Computed values

We ran r2SCAN+U on RbBa₂Cr₂F₁₁ [I4/mmm, No. 139] and found that its degree of spin polarisation of a current flowing in the best direction is 0.0 %, its largest altermagnetic splitting between spin-up and spin-down bands is 0.00 eV and its average altermagnetic (AM) splitting of opposite-spin bands is 0.000 eV.
We ran r2SCAN meta-GGA on Li₂MnF₅ [C2/c, No. 15] and found that its degree of spin polarisation of a current flowing in the best direction is 0.0 %, its largest altermagnetic splitting between spin-up and spin-down bands is 0.00 eV, its average altermagnetic (AM) splitting of opposite-spin bands is 0.000 eV and its energy of the lowest non-altermagnetic order relative to the lowest altermagnetic order is -0.5 meV per magnetic atom.
We ran r2SCAN+U on FeNF3 [P4/mmm] and found that its degree of spin polarisation of a current flowing in the best direction is 0.0 %, its largest altermagnetic splitting between spin-up and spin-down bands is 0.00 eV and its average altermagnetic (AM) splitting of opposite-spin bands is 0.000 eV.
When TaBr2F2 [Pc] is calculated with r2SCAN+rVV10, the degree of spin polarisation of a current flowing in the best direction is 0.0 %, the largest altermagnetic splitting between spin-up and spin-down bands is 0.00 eV, the average altermagnetic (AM) splitting of opposite-spin bands is 0.000 eV and the energy of the lowest non-altermagnetic order relative to the lowest altermagnetic order is -12.0 meV per magnetic atom.
When K2TaBr6 [P21/c] is calculated with r2SCAN+rVV10, the degree of spin polarisation of a current flowing in the best direction is 0.0 %, the largest altermagnetic splitting between spin-up and spin-down bands is 0.00 eV, the average altermagnetic (AM) splitting of opposite-spin bands is 0.000 eV and the energy of the lowest non-altermagnetic order relative to the lowest altermagnetic order is -5.5 meV per magnetic atom.
When CsVH3 [Ama2] is calculated with r2SCAN+rVV10, the degree of spin polarisation of a current flowing in the best direction is 0.0 %, the largest altermagnetic splitting between spin-up and spin-down bands is 0.00 eV, the average altermagnetic (AM) splitting of opposite-spin bands is 0.000 eV and the energy of the lowest non-altermagnetic order relative to the lowest altermagnetic order is -82.9 meV per magnetic atom.
When Cu₂UO₂(PO₄)₂ [C2/m, No. 12] is calculated with r2SCAN meta-GGA, the degree of spin polarisation of a current flowing in the best direction is 0.0 %, the largest altermagnetic splitting between spin-up and spin-down bands is 0.00 eV, the average altermagnetic (AM) splitting of opposite-spin bands is 0.000 eV and the energy of the lowest non-altermagnetic order relative to the lowest altermagnetic order is -9.2 meV per magnetic atom.
We ran r2SCAN meta-GGA on Rb2IrO3 [P21/m] and found that its degree of spin polarisation of a current flowing in the best direction is 0.0 %, its largest altermagnetic splitting between spin-up and spin-down bands is 0.00 eV and its average altermagnetic (AM) splitting of opposite-spin bands is 0.000 eV.
When ZrVF₆ [Fm3̄m, No. 225] is calculated with r2SCAN meta-GGA, the degree of spin polarisation of a current flowing in the best direction is 0.0 %, the largest altermagnetic splitting between spin-up and spin-down bands is 0.00 eV and the average altermagnetic (AM) splitting of opposite-spin bands is 0.000 eV.
When MnCrO(PO4) [C2/c] is calculated with r2SCAN+U, the degree of spin polarisation of a current flowing in the best direction is 0.0 %, the largest altermagnetic splitting between spin-up and spin-down bands is 0.00 eV, the average altermagnetic (AM) splitting of opposite-spin bands is 0.000 eV and the energy of the lowest non-altermagnetic order relative to the lowest altermagnetic order is -7.2 meV per magnetic atom.
When tetragonal V₂O(PO₄) is calculated with r2SCAN+U, the degree of spin polarisation of a current flowing in the best direction is 0.0 %, the largest altermagnetic splitting between spin-up and spin-down bands is 0.00 eV and the average altermagnetic (AM) splitting of opposite-spin bands is 0.000 eV.
When MnSbO4 [I41md] is calculated with r2SCAN+U, the degree of spin polarisation of a current flowing in the best direction is 0.0 %, the largest altermagnetic splitting between spin-up and spin-down bands is 0.00 eV, the average altermagnetic (AM) splitting of opposite-spin bands is 0.000 eV and the energy of the lowest non-altermagnetic order relative to the lowest altermagnetic order is -49.9 meV per magnetic atom.
We ran r2SCAN meta-GGA on CuCrO(AsO4) [C2/c] and found that its degree of spin polarisation of a current flowing in the best direction is 0.0 %, its largest altermagnetic splitting between spin-up and spin-down bands is 0.00 eV, its average altermagnetic (AM) splitting of opposite-spin bands is 0.000 eV and its energy of the lowest non-altermagnetic order relative to the lowest altermagnetic order is -0.1 meV per magnetic atom.
When CsTiBr₃ [P6₃/mmc, No. 194] is calculated with r2SCAN+U+rVV10, the degree of spin polarisation of a current flowing in the best direction is 0.0 %, the largest altermagnetic splitting between spin-up and spin-down bands is 0.00 eV and the average altermagnetic (AM) splitting of opposite-spin bands is 0.000 eV.
We ran r2SCAN+U on MnRuO4 [P-421m] and found that its degree of spin polarisation of a current flowing in the best direction is 0.0 %, its largest altermagnetic splitting between spin-up and spin-down bands is 0.00 eV, its average altermagnetic (AM) splitting of opposite-spin bands is 0.000 eV and its energy of the lowest non-altermagnetic order relative to the lowest altermagnetic order is -59.9 meV per magnetic atom.
When Fe₂O₃ [Cc, No. 9] is calculated with r2SCAN+U, the degree of spin polarisation of a current flowing in the best direction is 0.0 %, the largest altermagnetic splitting between spin-up and spin-down bands is 0.00 eV, the average altermagnetic (AM) splitting of opposite-spin bands is 0.000 eV and the energy of the lowest non-altermagnetic order relative to the lowest altermagnetic order is -11.7 meV per magnetic atom.
We ran r2SCAN+rVV10 on KCu₂F₆ [Ima2, No. 46] and found that its degree of spin polarisation of a current flowing in the best direction is 0.0 %, its largest altermagnetic splitting between spin-up and spin-down bands is 0.00 eV and its average altermagnetic (AM) splitting of opposite-spin bands is 0.000 eV.
We ran r2SCAN+U on K₂MgCrF₆ [P4₂/mmc, No. 131] and found that its degree of spin polarisation of a current flowing in the best direction is 0.0 %, its largest altermagnetic splitting between spin-up and spin-down bands is 0.00 eV, its average altermagnetic (AM) splitting of opposite-spin bands is 0.000 eV and its energy of the lowest non-altermagnetic order relative to the lowest altermagnetic order is -6.7 meV per magnetic atom.
When Ca₂CoGaO₅ [P1, No. 1] is calculated with r2SCAN+U, the degree of spin polarisation of a current flowing in the best direction is 0.0 %, the largest altermagnetic splitting between spin-up and spin-down bands is 0.00 eV and the average altermagnetic (AM) splitting of opposite-spin bands is 0.000 eV.
We ran r2SCAN meta-GGA on LiTlCu2O4 [P42/mmc] and found that its degree of spin polarisation of a current flowing in the best direction is 0.0 %, its largest altermagnetic splitting between spin-up and spin-down bands is 0.00 eV, its average altermagnetic (AM) splitting of opposite-spin bands is 0.000 eV and its energy of the lowest non-altermagnetic order relative to the lowest altermagnetic order is -22.1 meV per magnetic atom.
We ran r2SCAN+rVV10 on Cs₂RuCl₄F₂ [I4/mmm, No. 139] and found that its degree of spin polarisation of a current flowing in the best direction is 0.0 %, its largest altermagnetic splitting between spin-up and spin-down bands is 0.00 eV and its average altermagnetic (AM) splitting of opposite-spin bands is 0.000 eV.
We ran r2SCAN meta-GGA on KReBr₄Cl₂ [C2/c, No. 15] and found that its degree of spin polarisation of a current flowing in the best direction is 0.0 %, its largest altermagnetic splitting between spin-up and spin-down bands is 0.00 eV, its average altermagnetic (AM) splitting of opposite-spin bands is 0.000 eV and its energy of the lowest non-altermagnetic order relative to the lowest altermagnetic order is -9.8 meV per magnetic atom.
When TlCuMn₂Te₃ [Cmme, No. 67] is calculated with r2SCAN+rVV10, the degree of spin polarisation of a current flowing in the best direction is 0.0 %, the largest altermagnetic splitting between spin-up and spin-down bands is 0.00 eV, the average altermagnetic (AM) splitting of opposite-spin bands is 0.000 eV and the energy of the lowest non-altermagnetic order relative to the lowest altermagnetic order is -10.2 meV per magnetic atom.
We ran r2SCAN+rVV10 on Cu₂Mg₄TiO₈ [I4/mmm, No. 139] and found that its degree of spin polarisation of a current flowing in the best direction is 0.0 %, its largest altermagnetic splitting between spin-up and spin-down bands is 0.00 eV and its average altermagnetic (AM) splitting of opposite-spin bands is 0.000 eV.
We ran r2SCAN meta-GGA on Ag₂NiF₆ [P2₁/c, No. 14] and found that its degree of spin polarisation of a current flowing in the best direction is 0.0 %, its largest altermagnetic splitting between spin-up and spin-down bands is 0.00 eV, its average altermagnetic (AM) splitting of opposite-spin bands is 0.000 eV and its energy of the lowest non-altermagnetic order relative to the lowest altermagnetic order is -9.0 meV per magnetic atom.
When Sc₂FeCoC₂ [P4₂/mcm, No. 132] is calculated with r2SCAN meta-GGA, the degree of spin polarisation of a current flowing in the best direction is 0.0 %, the largest altermagnetic splitting between spin-up and spin-down bands is 0.00 eV, the average altermagnetic (AM) splitting of opposite-spin bands is 0.000 eV and the energy of the lowest non-altermagnetic order relative to the lowest altermagnetic order is -49.1 meV per magnetic atom.
When NaMn2HO2 [Imm2] is calculated with r2SCAN meta-GGA, the degree of spin polarisation of a current flowing in the best direction is 0.0 %, the largest altermagnetic splitting between spin-up and spin-down bands is 0.00 eV, the average altermagnetic (AM) splitting of opposite-spin bands is 0.000 eV and the energy of the lowest non-altermagnetic order relative to the lowest altermagnetic order is -53.2 meV per magnetic atom.
When FeReO4 [I41md] is calculated with r2SCAN+U, the degree of spin polarisation of a current flowing in the best direction is 0.0 %, the largest altermagnetic splitting between spin-up and spin-down bands is 0.00 eV, the average altermagnetic (AM) splitting of opposite-spin bands is 0.000 eV and the energy of the lowest non-altermagnetic order relative to the lowest altermagnetic order is -42.0 meV per magnetic atom.
When Co2F5 [C2/c] is calculated with r2SCAN+U, the degree of spin polarisation of a current flowing in the best direction is 0.0 %, the largest altermagnetic splitting between spin-up and spin-down bands is 0.00 eV, the average altermagnetic (AM) splitting of opposite-spin bands is 0.000 eV and the energy of the lowest non-altermagnetic order relative to the lowest altermagnetic order is -2.1 meV per magnetic atom.
When CrVI₂Cl₂ [C2/c, No. 15] is calculated with r2SCAN+U+rVV10, the degree of spin polarisation of a current flowing in the best direction is 0.0 %, the largest altermagnetic splitting between spin-up and spin-down bands is 0.00 eV, the average altermagnetic (AM) splitting of opposite-spin bands is 0.000 eV and the energy of the lowest non-altermagnetic order relative to the lowest altermagnetic order is -0.7 meV per magnetic atom.
When BaRu2O5F2 [C2] is calculated with r2SCAN+rVV10, the degree of spin polarisation of a current flowing in the best direction is 0.0 %, the largest altermagnetic splitting between spin-up and spin-down bands is 0.00 eV, the average altermagnetic (AM) splitting of opposite-spin bands is 0.000 eV and the energy of the lowest non-altermagnetic order relative to the lowest altermagnetic order is -2.9 meV per magnetic atom.
When CsBa2Cr2F11 [I4/mmm] is calculated with r2SCAN+U, the degree of spin polarisation of a current flowing in the best direction is 0.0 %, the largest altermagnetic splitting between spin-up and spin-down bands is 0.00 eV and the average altermagnetic (AM) splitting of opposite-spin bands is 0.000 eV.